Calculated properties

DFT-r2SCAN predicts that Ti3Fe2Co (P4/mmm) has an absorption of a small sphere in water (400 to 700 nm) of 9.0 μm²/μm³ and an absorption of a small sphere in water (700 to 1350 nm) of 4.3 μm²/μm³.
DFT-r2SCAN gives orthorhombic ZnPt2AuO6 (zinc platinum gold oxide) (No. 65) an absorption of a small sphere in water (400 to 700 nm) of 4.2 μm²/μm³ and an absorption of a small sphere in water (700 to 1350 nm) of 4.9 μm²/μm³.
DFT-r2SCAN predicts that Zr3Ti2TaN6 (C2/m) has an absorption of a small sphere in water (400 to 700 nm) of 54 μm²/μm³ and an absorption of a small sphere in water (700 to 1350 nm) of 1.2 μm²/μm³.
DFT-r2SCAN predicts that trigonal Ba-Sr-Ca-In compound BaSrCa2In2 (No. 164) has an absorption of a small sphere in water (400 to 700 nm) of 30 μm²/μm³ and an absorption of a small sphere in water (700 to 1350 nm) of 7.4 μm²/μm³.
DFT-r2SCAN predicts that tetragonal Y-Mg-Au compound Y4Mg3Au (No. 123) has an absorption of a small sphere in water (400 to 700 nm) of 22 μm²/μm³ and an absorption of a small sphere in water (700 to 1350 nm) of 7.2 μm²/μm³.
DFT-r2SCAN predicts that tetragonal W-Fe-Pt compound W2FePt (No. 123) has an absorption of a small sphere in water (400 to 700 nm) of 9.9 μm²/μm³ and an absorption of a small sphere in water (700 to 1350 nm) of 3.2 μm²/μm³.
DFT-r2SCAN gives CaPdPtSi2 (I-4m2) an absorption of a small sphere in water (400 to 700 nm) of 32 μm²/μm³ and an absorption of a small sphere in water (700 to 1350 nm) of 5.1 μm²/μm³.
r2SCAN+rVV10 gives tetragonal Ba4GaSb4 (barium gallium antimonide) (No. 137) an absorption of a small sphere in water (400 to 700 nm) of 12 μm²/μm³ and an absorption of a small sphere in water (700 to 1350 nm) of 4.7 μm²/μm³.
DFT-r2SCAN gives orthorhombic Ni8GeSi2 (No. 71) an absorption of a small sphere in water (400 to 700 nm) of 23 μm²/μm³ and an absorption of a small sphere in water (700 to 1350 nm) of 4.0 μm²/μm³.
DFT-r2SCAN gives tetragonal CaYRh4Ge4 (calcium yttrium rhodium germanide) (No. 123) an absorption of a small sphere in water (400 to 700 nm) of 19 μm²/μm³ and an absorption of a small sphere in water (700 to 1350 nm) of 6.1 μm²/μm³.
DFT-r2SCAN predicts that orthorhombic La3Ni9Si2 (lanthanum nickel silicide) (No. 71) has an absorption of a small sphere in water (400 to 700 nm) of 17 μm²/μm³ and an absorption of a small sphere in water (700 to 1350 nm) of 4.3 μm²/μm³.
DFT-r2SCAN gives tetragonal TiCuSiAs (No. 129) an absorption of a small sphere in water (400 to 700 nm) of 11 μm²/μm³ and an absorption of a small sphere in water (700 to 1350 nm) of 4.3 μm²/μm³.
DFT-r2SCAN gives monoclinic Mg-In-Sn compound Mg2In2Sn (No. 15) an absorption of a small sphere in water (400 to 700 nm) of 12 μm²/μm³ and an absorption of a small sphere in water (700 to 1350 nm) of 1.9 μm²/μm³.
DFT-r2SCAN predicts that rhombohedral Mn2NiCuSb2 (manganese nickel copper antimonide) (No. 160) has an absorption of a small sphere in water (400 to 700 nm) of 10 μm²/μm³ and an absorption of a small sphere in water (700 to 1350 nm) of 10 μm²/μm³.
DFT-r2SCAN gives tetragonal silver tin diselenide (No. 123) an absorption of a small sphere in water (400 to 700 nm) of 16 μm²/μm³ and an absorption of a small sphere in water (700 to 1350 nm) of 11 μm²/μm³.
DFT-r2SCAN predicts that tetragonal BaRhSnGe (barium rhodium tin germanide) (No. 129) has an absorption of a small sphere in water (400 to 700 nm) of 21 μm²/μm³ and an absorption of a small sphere in water (700 to 1350 nm) of 5.5 μm²/μm³.
DFT-r2SCAN predicts that ThCrB4 (Pbam) has an absorption of a small sphere in water (400 to 700 nm) of 11 μm²/μm³ and an absorption of a small sphere in water (700 to 1350 nm) of 5.4 μm²/μm³.
DFT-r2SCAN predicts that Nb4NiSi (P4/mcc) has an absorption of a small sphere in water (400 to 700 nm) of 11 μm²/μm³ and an absorption of a small sphere in water (700 to 1350 nm) of 3.4 μm²/μm³.
DFT-r2SCAN gives tetragonal Pd-Cu-Al compound Pd2CuAl (No. 123) an absorption of a small sphere in water (400 to 700 nm) of 19 μm²/μm³ and an absorption of a small sphere in water (700 to 1350 nm) of 3.9 μm²/μm³.
DFT-r2SCAN predicts that monoclinic Y-Zn-Ga compound YZnGa3 (No. 5) has an absorption of a small sphere in water (400 to 700 nm) of 11 μm²/μm³ and an absorption of a small sphere in water (700 to 1350 nm) of 3.7 μm²/μm³.
DFT-r2SCAN predicts that CaRuRhSi2 (I-4m2) has an absorption of a small sphere in water (400 to 700 nm) of 18 μm²/μm³ and an absorption of a small sphere in water (700 to 1350 nm) of 6.6 μm²/μm³.
r2SCAN+rVV10 predicts that CoPd3Te8 (C2/m) has an absorption of a small sphere in water (400 to 700 nm) of 16 μm²/μm³ and an absorption of a small sphere in water (700 to 1350 nm) of 3.8 μm²/μm³.
DFT-r2SCAN predicts that La3Ir8Sn (R3m) has an absorption of a small sphere in water (400 to 700 nm) of 13 μm²/μm³ and an absorption of a small sphere in water (700 to 1350 nm) of 2.7 μm²/μm³.
DFT-r2SCAN predicts that hexagonal Mg-Rh-Ir-In compound Mg3RhIr2In3 (No. 189) has an absorption of a small sphere in water (400 to 700 nm) of 19 μm²/μm³ and an absorption of a small sphere in water (700 to 1350 nm) of 5.3 μm²/μm³.